Calculated properties

- tetragonal La$_{4}$GeTe$_{3}$ [I4/mmm, no. 139]: r²SCAN+rVV10 nearest neighbours (La–Ge) 3.04 Å, nearest neighbours (La–Te) 3.21 Å
- tetragonal Na$_{2}$Mn$_{2}$O$_{3}$ [P4$_{3}$2$_{1}$2, no. 96]: r²SCAN+U nearest neighbours (Mn–O) 1.98 Å, nearest neighbours (Na–O) 2.30 Å
- triclinic C$_{11}$H$_{9}$Cl$_{2}$NO$_{2}$ [P$\bar{1}$, no. 2]: r²SCAN+rVV10 nearest neighbours (C–H) 1.08 Å, nearest neighbours (C–O) 1.21 Å, nearest neighbours (C–N) 1.28 Å, nearest neighbours (C–C) 1.38 Å, nearest neighbours (C–Cl) 1.73 Å
- orthorhombic CuPdRh$_{2}$O$_{6}$ [Cmmm, no. 65]: DFT-r2SCAN nearest neighbours (Pd–O) 1.92 Å, nearest neighbours (Rh–O) 1.95 Å, nearest neighbours (Cu–O) 2.08 Å
- rhombohedral Tl$_{2}$HgPuCl$_{6}$ [R3, no. 146]: r²SCAN+rVV10 nearest neighbours (Pu–Cl) 2.60 Å, nearest neighbours (Tl–Cl) 3.12 Å, nearest neighbours (Tl–Hg) 3.43 Å
- monoclinic RbTl$_{2}$PuCl$_{8}$ [P2/m, no. 10]: r²SCAN+rVV10 nearest neighbours (Pu–Cl) 2.60 Å, nearest neighbours (Tl–Cl) 2.85 Å, nearest neighbours (Rb–Cl) 3.31 Å
- (BBrCl2)(BBr3) [Pm]: r²SCAN+rVV10 nearest neighbours (B–Cl) 1.74 Å, nearest neighbours (B–Br) 1.90 Å
- BiInSr₂As [P2₁/m]: r²SCAN+rVV10 nearest neighbours (In–As) 2.69 Å, nearest neighbours (Sr–As) 3.15 Å, nearest neighbours (In–Bi) 3.43 Å
- monoclinic K$_{2}$PaCl$_{6}$ [C2/m, no. 12]: r²SCAN+rVV10 nearest neighbours (Pa–Cl) 2.64 Å, nearest neighbours (K–Cl) 3.11 Å
- tetragonal LaCeHgO$_{2}$ [I4mm, no. 107]: DFT-r2SCAN nearest neighbours (Ce–O) 2.33 Å, nearest neighbours (La–O) 2.40 Å, nearest neighbours (La–Hg) 3.54 Å
- orthorhombic Sr$_{2}$YGaTe$_{5}$ [Cmc2$_{1}$, no. 36]: r²SCAN+rVV10 nearest neighbours (Ga–Te) 2.57 Å, nearest neighbours (Y–Te) 3.00 Å, nearest neighbours (Sr–Te) 3.30 Å
- monoclinic C$_{3}$H$_{5}$NO [P2$_{1}$/c, no. 14]: r²SCAN+rVV10 nearest neighbours (H–N) 1.02 Å, nearest neighbours (C–H) 1.08 Å, nearest neighbours (C–O) 1.25 Å
- tetragonal SrAg$_{8}$Ga$_{4}$ [I4/mmm, no. 139]: DFT-r2SCAN nearest neighbours (Ga–Ga) 2.64 Å, nearest neighbours (Ag–Ga) 2.73 Å, nearest neighbours (Ag–Ag) 2.81 Å, nearest neighbours (Sr–Ag) 3.33 Å
- trigonal Fe$_{2}$Al [P$\bar{3}$m1, no. 164]: DFT-r2SCAN nearest neighbours (Fe–Fe) 2.44 Å, nearest neighbours (Fe–Al) 2.55 Å
- rhombohedral NaICl$_{2}$ [R$\bar{3}$m, no. 166]: r²SCAN+rVV10 nearest neighbours (I–Cl) 2.57 Å, nearest neighbours (Na–Cl) 2.80 Å
- rhombohedral Rb$_{3}$NaMnCl$_{6}$ [R$\bar{3}$m, no. 166]: r²SCAN+U+rVV10 nearest neighbours (Mn–Cl) 2.57 Å, nearest neighbours (Na–Cl) 2.76 Å, nearest neighbours (Rb–Cl) 3.19 Å